| formula | space group | system | theory | result |
|---|---|---|---|---|
| ordered Sn0.375Si0.625 | Cm | - | GGA-PBE | electronic DOS in a window of about ±0.2 eV centered on the Fermi energy 0.141 states/eV per atom |
| ordered CrW0.5Mo0.5N2 | Cm | +2.4% biaxial strain in the (100) plane | PET-OMat-S (machine-learned potential) | atomic volume 9.5 Å3/atom |